Compound & Space group & Case & Theory & Remark & Result \\
\hline
LuCuSn & P63mc & r2SCAN structure & DFT (PBEsol) & - & ρ₀λ product along a (constant mean free path approximation) 39.8 ×10⁻¹⁶ Ω m²; resistivity–mean free path product for transport along c, constant-λ approximation 95.2 ×10⁻¹⁶ Ω m²; product of bulk resistivity and electron mean free path ρ0λ (constant λ, conductivity averaged over directions) 49.4 ×10⁻¹⁶ Ω m² \\
CrB-type VB & Cmcm & - & r2SCAN meta-GGA & not checked against measurements & ρ₀λ product along a (constant mean free path approximation) 18.0 ×10⁻¹⁶ Ω m²; (ρ₀λ)_b, constant mean free path 11.9 ×10⁻¹⁶ Ω m²; resistivity–mean free path product for transport along c, constant-λ approximation 11.8 ×10⁻¹⁶ Ω m²; directionally averaged resistivity–mean free path product, constant-λ approximation 13.4 ×10⁻¹⁶ Ω m² \\
O4 Pb1 Pt2 & P-1 & r2SCAN-relaxed structure, a < b < c & DFT (PBEsol) & - & product of bulk resistivity and electron mean free path ρ0λ (constant λ, conductivity averaged over directions) 27.5 ×10⁻¹⁶ Ω m² \\
Ir3 Zr5 & P63/mcm & geometry optimized at the r²SCAN level & DFT (PBEsol) & - & ρ₀λ product along a (constant mean free path approximation) 31.5 ×10⁻¹⁶ Ω m²; resistivity–mean free path product for transport along c, constant-λ approximation 10.0 ×10⁻¹⁶ Ω m²; product of bulk resistivity and electron mean free path ρ0λ (constant λ, conductivity averaged over directions) 18.4 ×10⁻¹⁶ Ω m² \\
D019 WIr3 & P63/mmc & geometry optimized at the r²SCAN level & DFT (PBEsol) & - & ρ₀λ product along a (constant mean free path approximation) 11.4 ×10⁻¹⁶ Ω m²; resistivity–mean free path product for transport along c, constant-λ approximation 8.68 ×10⁻¹⁶ Ω m²; product of bulk resistivity and electron mean free path ρ0λ (constant λ, conductivity averaged over directions) 10.3 ×10⁻¹⁶ Ω m² \\
Au2 Sc2 Sn1 & P4/mbm & geometry optimized at the r²SCAN level & HSE06 hybrid DFT & - & ρ₀λ product along a (constant mean free path approximation) 46.6 ×10⁻¹⁶ Ω m²; resistivity–mean free path product for transport along c, constant-λ approximation 8.69 ×10⁻¹⁶ Ω m²; product of bulk resistivity and electron mean free path ρ0λ (constant λ, conductivity averaged over directions) 19.0 ×10⁻¹⁶ Ω m² \\
Nb1 P1 Ru1 & Pnma & crystal structure from r2SCAN, cell edges b, a, c in order of increasing length & HSE06 hybrid DFT & - & ρ₀λ product along a (constant mean free path approximation) 40.3 ×10⁻¹⁶ Ω m²; (ρ₀λ)_b, constant mean free path 36.9 ×10⁻¹⁶ Ω m²; resistivity–mean free path product for transport along c, constant-λ approximation 67.2 ×10⁻¹⁶ Ω m²; product of bulk resistivity and electron mean free path ρ0λ (constant λ, conductivity averaged over directions) 44.9 ×10⁻¹⁶ Ω m² \\
Pt8In2As & P4/mmm & r2SCAN structure & HSE06 hybrid DFT & - & ρ₀λ product along a (constant mean free path approximation) 19.8 ×10⁻¹⁶ Ω m²; resistivity–mean free path product for transport along c, constant-λ approximation 30.6 ×10⁻¹⁶ Ω m²; product of bulk resistivity and electron mean free path ρ0λ (constant λ, conductivity averaged over directions) 22.5 ×10⁻¹⁶ Ω m² \\
TaPt2 & Cmcm & r2SCAN structure, axes c < b < a & LAK & - & ρ₀λ product along a (constant mean free path approximation) 19.9 ×10⁻¹⁶ Ω m²; (ρ₀λ)_b, constant mean free path 16.0 ×10⁻¹⁶ Ω m²; resistivity–mean free path product for transport along c, constant-λ approximation 13.6 ×10⁻¹⁶ Ω m²; product of bulk resistivity and electron mean free path ρ0λ (constant λ, conductivity averaged over directions) 16.1 ×10⁻¹⁶ Ω m² \\
LuRu3B2 & P6/mmm & - & r2SCAN + SOC & not checked against measurements; the phonons aren't converged; the lattice has imaginary phonons at 295 K in one or more functionals & ρ₀λ product along a (constant mean free path approximation) 13.9 ×10⁻¹⁶ Ω m²; resistivity–mean free path product for transport along c, constant-λ approximation 8.61 ×10⁻¹⁶ Ω m²; directionally averaged resistivity–mean free path product, constant-λ approximation 11.5 ×10⁻¹⁶ Ω m² \\
Sr2Pb3 & P4/mbm & r2SCAN structure & r2SCAN + SOC & - & ρ₀λ product along a (constant mean free path approximation) 27.7 ×10⁻¹⁶ Ω m²; resistivity–mean free path product for transport along c, constant-λ approximation 29.1 ×10⁻¹⁶ Ω m²; product of bulk resistivity and electron mean free path ρ0λ (constant λ, conductivity averaged over directions) 28.2 ×10⁻¹⁶ Ω m² \\
B2 AuZn & - & geometry optimized at the r²SCAN level & r2SCAN meta-GGA & the lattice has imaginary phonons at 295 K in one or more functionals & product of bulk resistivity and electron mean free path, ρ₀λ, for constant mean free path 8.27 ×10⁻¹⁶ Ω m² \\
Ge1 Ni2 & P63/mmc & geometry optimized at the r²SCAN level & r2SCAN + SOC & the lattice has imaginary phonons at 295 K in one or more functionals & ρ₀λ product along a (constant mean free path approximation) 7.54 ×10⁻¹⁶ Ω m²; resistivity–mean free path product for transport along c, constant-λ approximation 11.4 ×10⁻¹⁶ Ω m²; product of bulk resistivity and electron mean free path ρ0λ (constant λ, conductivity averaged over directions) 8.50 ×10⁻¹⁶ Ω m² \\
Ba1 P4 Pd2 & I4/mmm & geometry optimized at the r²SCAN level & DFT (PBEsol) & - & ρ₀λ product along a (constant mean free path approximation) 26.2 ×10⁻¹⁶ Ω m²; resistivity–mean free path product for transport along c, constant-λ approximation 37.4 ×10⁻¹⁶ Ω m²; product of bulk resistivity and electron mean free path ρ0λ (constant λ, conductivity averaged over directions) 29.1 ×10⁻¹⁶ Ω m² \\
La1 Ni1 Si2 & Cmcm & after r2SCAN structural relaxation, unit cell with c < a < b & DFT (PBEsol) & - & ρ₀λ product along a (constant mean free path approximation) 13.6 ×10⁻¹⁶ Ω m²; (ρ₀λ)_b, constant mean free path 24.8 ×10⁻¹⁶ Ω m²; resistivity–mean free path product for transport along c, constant-λ approximation 11.7 ×10⁻¹⁶ Ω m²; product of bulk resistivity and electron mean free path ρ0λ (constant λ, conductivity averaged over directions) 15.1 ×10⁻¹⁶ Ω m² \\
Ca1 Cu2 Sn2 & C2/m & r²SCAN geometry, b < c < a setting & r2SCAN meta-GGA & - & product of bulk resistivity and electron mean free path ρ0λ (constant λ, conductivity averaged over directions) 15.0 ×10⁻¹⁶ Ω m² \\
B1 Ni1 & Cmcm & - & TASK & not checked against measurements & ρ₀λ product along a (constant mean free path approximation) 14.0 ×10⁻¹⁶ Ω m²; (ρ₀λ)_b, constant mean free path 10.5 ×10⁻¹⁶ Ω m²; resistivity–mean free path product for transport along c, constant-λ approximation 8.59 ×10⁻¹⁶ Ω m²; directionally averaged resistivity–mean free path product, constant-λ approximation 10.6 ×10⁻¹⁶ Ω m² \\
α-AuSe & - & r²SCAN geometry, b < c < a setting & r2SCAN + SOC & without dispersion, so weakly bound layers or chains may lie too far apart & product of bulk resistivity and electron mean free path ρ0λ (constant λ, conductivity averaged over directions) 113 ×10⁻¹⁶ Ω m² \\
Lu3Ge4 & Cmcm & r2SCAN structure, axes a < b < c & DFT (PBEsol) & - & ρ₀λ product along a (constant mean free path approximation) 21.6 ×10⁻¹⁶ Ω m²; (ρ₀λ)_b, constant mean free path 33.9 ×10⁻¹⁶ Ω m²; resistivity–mean free path product for transport along c, constant-λ approximation 25.5 ×10⁻¹⁶ Ω m²; product of bulk resistivity and electron mean free path ρ0λ (constant λ, conductivity averaged over directions) 26.1 ×10⁻¹⁶ Ω m² \\
As1 Pd5 Tl1 & P4/mmm & geometry optimized at the r²SCAN level & HSE06 hybrid DFT & - & ρ₀λ product along a (constant mean free path approximation) 40.3 ×10⁻¹⁶ Ω m²; resistivity–mean free path product for transport along c, constant-λ approximation 29.3 ×10⁻¹⁶ Ω m²; product of bulk resistivity and electron mean free path ρ0λ (constant λ, conductivity averaged over directions) 35.8 ×10⁻¹⁶ Ω m² \\
rock-salt LaS & Fm-3m & geometry optimized at the r²SCAN level & r2SCAN meta-GGA & without dispersion, so weakly bound layers or chains may lie too far apart & product of bulk resistivity and electron mean free path, ρ₀λ, for constant mean free path 11.4 ×10⁻¹⁶ Ω m² \\
Ge3 Li1 Sr2 & Fmmm & r2SCAN-relaxed structure, a < b < c & HSE06 hybrid DFT & - & ρ₀λ product along a (constant mean free path approximation) 59.7 ×10⁻¹⁶ Ω m²; (ρ₀λ)_b, constant mean free path 155 ×10⁻¹⁶ Ω m²; resistivity–mean free path product for transport along c, constant-λ approximation 98.3 ×10⁻¹⁶ Ω m²; product of bulk resistivity and electron mean free path ρ0λ (constant λ, conductivity averaged over directions) 89.9 ×10⁻¹⁶ Ω m² \\
Al6 Re1 & Cmcm & crystal structure from r2SCAN, cell edges b, a, c in order of increasing length & LAK & - & ρ₀λ product along a (constant mean free path approximation) 50.4 ×10⁻¹⁶ Ω m²; (ρ₀λ)_b, constant mean free path 26.5 ×10⁻¹⁶ Ω m²; resistivity–mean free path product for transport along c, constant-λ approximation 21.7 ×10⁻¹⁶ Ω m²; product of bulk resistivity and electron mean free path ρ0λ (constant λ, conductivity averaged over directions) 28.9 ×10⁻¹⁶ Ω m² \\
L12 Al3Zr & Pm-3m & - & r2SCAN + SOC & not checked against measurements & product of bulk resistivity and electron mean free path, ρ₀λ, for constant mean free path 9.73 ×10⁻¹⁶ Ω m² \\